Calculated properties

r2SCAN gives ZrPt₉Zn₂ (No. 123) an interband ε2 (3 eV) of 17 and an interband ε2 (5 eV) of 8.5. r2SCAN gives Sc2CoRh (P4/mmm) an interband ε2 (0.5 eV) of 54, an interband ε2 (0.75 eV) of 45, an interband ε2 (1 eV) of 35, an interband ε2 (1.25 eV) of 20, an interband ε2 (1.5 eV) of 15 and an interband ε2 (2 eV) of 12. r2SCAN predicts that Y₂MgRu₅Si₂ (No. 127) has an interband ε2 (0.5 eV) of 67, an interband ε2 (0.75 eV) of 50, an interband ε2 (1 eV) of 25, an interband ε2 (1.25 eV) of 17, an interband ε2 (1.5 eV) of 17 and an interband ε2 (2 eV) of 14. r2SCAN predicts that Zr₄NiCu (No. 97) has an interband ε2 (3 eV) of 14 and an interband ε2 (5 eV) of 8.1. r2SCAN gives Y₄IrAg (No. 216) an interband ε2 (3 eV) of 11 and an interband ε2 (5 eV) of 5.6. r2SCAN gives Fe₅Co₃ (No. 71) an interband ε2 (0.5 eV) of 26, an interband ε2 (0.75 eV) of 25, an interband ε2 (1 eV) of 22, an interband ε2 (1.25 eV) of 20, an interband ε2 (1.5 eV) of 20 and an interband ε2 (2 eV) of 18. r2SCAN gives Ca₃InGa₃ (No. 12) an interband ε2 (3 eV) of 12 and an interband ε2 (5 eV) of 5.4. r2SCAN predicts that ScNbGaC (No. 187) has an interband ε2 (0.5 eV) of 24, an interband ε2 (0.75 eV) of 16, an interband ε2 (1 eV) of 19, an interband ε2 (1.25 eV) of 29, an interband ε2 (1.5 eV) of 28 and an interband ε2 (2 eV) of 19. r2SCAN predicts that Sr₂Ir₂Si (No. 15) has an interband ε2 (3 eV) of 13 and an interband ε2 (5 eV) of 5.8. r2SCAN+rVV10 predicts that MgIn12Bi6 (R-3m) has an interband ε2 (0.5 eV) of 219, an interband ε2 (0.75 eV) of 138, an interband ε2 (1 eV) of 79, an interband ε2 (1.25 eV) of 51, an interband ε2 (1.5 eV) of 37 and an interband ε2 (2 eV) of 22. r2SCAN predicts that RhAu2Zn5 (I4/mmm) has an interband ε2 (0.5 eV) of 36, an interband ε2 (0.75 eV) of 33, an interband ε2 (1 eV) of 23, an interband ε2 (1.25 eV) of 22, an interband ε2 (1.5 eV) of 21 and an interband ε2 (2 eV) of 14. r2SCAN predicts that ScRhCuGa (No. 216) has an interband ε2 (0.5 eV) of 65, an interband ε2 (0.75 eV) of 51, an interband ε2 (1 eV) of 14, an interband ε2 (1.25 eV) of 6.5, an interband ε2 (1.5 eV) of 16 and an interband ε2 (2 eV) of 11.